Computed values

Calculations on CdYLiBr6 (P-31c) with r2SCAN+rVV10 yield an avg. Bader vol. (Li) of 4.2 Å³, an avg. Bader vol. (Y) of 14.6 Å³, an avg. Bader vol. (Cd) of 16.8 Å³ and an avg. Bader vol. (Br) of 36.9 Å³.

With r2SCAN, we obtain for Sr7Al3N2 (Cmmm) an avg. Bader vol. (Sr) of 22.0 Å³, an avg. Bader vol. (Al) of 51.2 Å³ and an avg. Bader vol. (N) of 21.5 Å³.

Calculations on LiCuPu2O2Se2 (P-4m2) with r2SCAN yield an avg. Bader vol. (Li) of 3.3 Å³, an avg. Bader vol. (Cu) of 15.2 Å³, an avg. Bader vol. (Pu) of 19.2 Å³, an avg. Bader vol. (O) of 12.0 Å³ and an avg. Bader vol. (Se) of 29.0 Å³.

With r2SCAN+U, we obtain for SrCrO3 (P21/m) an avg. Bader vol. (Sr) of 15.4 Å³, an avg. Bader vol. (Cr) of 6.6 Å³ and an avg. Bader vol. (O) of 11.9 Å³.

With r2SCAN, we obtain for CrCo5As (P4/mmm) an avg. Bader vol. (Cr) of 9.8 Å³, an avg. Bader vol. (Co) of 11.6 Å³ and an avg. Bader vol. (As) of 15.9 Å³.

Calculations on InZnCaBa (F-43m) with r2SCAN yield an avg. Bader vol. (Ba) of 29.2 Å³, an avg. Bader vol. (Ca) of 17.4 Å³, an avg. Bader vol. (Zn) of 35.0 Å³ and an avg. Bader vol. (In) of 45.7 Å³.

Calculations on SnIn8Mg2 (C2/m) with r2SCAN yield an avg. Bader vol. (Mg) of 8.1 Å³, an avg. Bader vol. (In) of 30.2 Å³ and an avg. Bader vol. (Sn) of 30.7 Å³.

With r2SCAN+U+rVV10, we obtain for NH4V3O7 (P-1) an avg. Bader vol. (N) of 14.7 Å³, an avg. Bader vol. (H) of 2.7 Å³, an avg. Bader vol. (V) of 7.0 Å³ and an avg. Bader vol. (O) of 14.1 Å³.

Calculations on MgCaSr (Pnma) with r2SCAN yield an avg. Bader vol. (Sr) of 29.4 Å³, an avg. Bader vol. (Ca) of 29.6 Å³ and an avg. Bader vol. (Mg) of 59.1 Å³.

Calculations on WRuZn (P4/nmm) with r2SCAN yield an avg. Bader vol. (W) of 14.4 Å³, an avg. Bader vol. (Ru) of 16.6 Å³ and an avg. Bader vol. (Zn) of 12.2 Å³.

Calculations on Cr2Li3O5 (P-1) with r2SCAN+U yield an avg. Bader vol. (Li) of 2.9 Å³, an avg. Bader vol. (Cr) of 7.1 Å³ and an avg. Bader vol. (O) of 12.5 Å³.

Calculations on dialuminum tritelluride (Cc) with r2SCAN+rVV10 yield an avg. Bader vol. (Al) of 8.7 Å³ and an avg. Bader vol. (Te) of 47.1 Å³.

Calculations on BaAm2S4 (Pnma) with r2SCAN+rVV10 yield an avg. Bader vol. (Ba) of 25.8 Å³, an avg. Bader vol. (Am) of 20.3 Å³ and an avg. Bader vol. (S) of 29.3 Å³.

With r2SCAN, we obtain for RhMg4 (Pbam) an avg. Bader vol. (Mg) of 10.0 Å³ and an avg. Bader vol. (Rh) of 60.4 Å³.

With r2SCAN+U, we obtain for MoUO4 (Cmmm) an avg. Bader vol. (U) of 15.5 Å³, an avg. Bader vol. (Mo) of 13.0 Å³ and an avg. Bader vol. (O) of 13.2 Å³.

With r2SCAN+rVV10, we obtain for Rh3Fr2S4 (Fmmm) an avg. Bader vol. (Fr) of 38.7 Å³, an avg. Bader vol. (Rh) of 18.5 Å³ and an avg. Bader vol. (S) of 25.4 Å³.

With r2SCAN, we obtain for SnGaO2 (R-3m) an avg. Bader vol. (Ga) of 7.4 Å³, an avg. Bader vol. (Sn) of 20.7 Å³ and an avg. Bader vol. (O) of 12.5 Å³.

Calculations on RbNdW2O8 (C2/c) with r2SCAN yield an avg. Bader vol. (Rb) of 23.6 Å³, an avg. Bader vol. (Nd) of 16.1 Å³, an avg. Bader vol. (W) of 9.2 Å³ and an avg. Bader vol. (O) of 13.8 Å³.

Calculations on Na6AtBr5 (C2/m) with r2SCAN+rVV10 yield an avg. Bader vol. (Na) of 9.7 Å³, an avg. Bader vol. (At) of 54.2 Å³ and an avg. Bader vol. (Br) of 43.2 Å³.

With r2SCAN, we obtain for Nb3As (P42/n) an avg. Bader vol. (Nb) of 16.7 Å³ and an avg. Bader vol. (As) of 19.4 Å³.

With r2SCAN, we obtain for AlPd4MgLi2 (R-3m) an avg. Bader vol. (Li) of 3.0 Å³, an avg. Bader vol. (Mg) of 5.4 Å³, an avg. Bader vol. (Pd) of 23.1 Å³ and an avg. Bader vol. (Al) of 6.8 Å³.

Calculations on LiPrPtSn (F-43m) with r2SCAN yield an avg. Bader vol. (Li) of 3.8 Å³, an avg. Bader vol. (Pr) of 20.7 Å³, an avg. Bader vol. (Pt) of 28.5 Å³ and an avg. Bader vol. (Sn) of 28.5 Å³.

With r2SCAN, we obtain for Zr7Ni10 (Cmce) an avg. Bader vol. (Zr) of 13.7 Å³ and an avg. Bader vol. (Ni) of 16.1 Å³.

With r2SCAN, we obtain for Ni3MgLa3 (Cmcm) an avg. Bader vol. (La) of 24.9 Å³, an avg. Bader vol. (Mg) of 9.5 Å³ and an avg. Bader vol. (Ni) of 23.9 Å³.

With r2SCAN, we obtain for RhCe (Cmcm) an avg. Bader vol. (Ce) of 20.1 Å³ and an avg. Bader vol. (Rh) of 23.2 Å³.

With r2SCAN, we obtain for NpHS (P-6m2) an avg. Bader vol. (Np) of 19.3 Å³, an avg. Bader vol. (H) of 6.8 Å³ and an avg. Bader vol. (S) of 23.7 Å³.

Calculations on Mo3GaTe3 (P63/m) with r2SCAN+rVV10 yield an avg. Bader vol. (Ga) of 22.8 Å³, an avg. Bader vol. (Mo) of 15.2 Å³ and an avg. Bader vol. (Te) of 33.3 Å³.

Calculations on Cu8Pd3Y (P3m1) with r2SCAN yield an avg. Bader vol. (Y) of 13.3 Å³, an avg. Bader vol. (Pd) of 17.4 Å³ and an avg. Bader vol. (Cu) of 12.1 Å³.

Calculations on Ag3SrGe (P4/nmm) with r2SCAN yield an avg. Bader vol. (Sr) of 19.8 Å³, an avg. Bader vol. (Ag) of 22.8 Å³ and an avg. Bader vol. (Ge) of 23.2 Å³.

Calculations on Sr2CaZn3Sn4 (P-4m2) with r2SCAN yield an avg. Bader vol. (Sr) of 21.6 Å³, an avg. Bader vol. (Ca) of 14.7 Å³, an avg. Bader vol. (Zn) of 21.7 Å³ and an avg. Bader vol. (Sn) of 36.0 Å³.

Calculations on Pd6GaSe2 (I4mm) with r2SCAN yield an avg. Bader vol. (Pd) of 16.3 Å³, an avg. Bader vol. (Ga) of 11.9 Å³ and an avg. Bader vol. (Se) of 22.0 Å³.

Calculations on Au2Y (I4/mmm) with r2SCAN yield an avg. Bader vol. (Y) of 14.2 Å³ and an avg. Bader vol. (Au) of 24.2 Å³.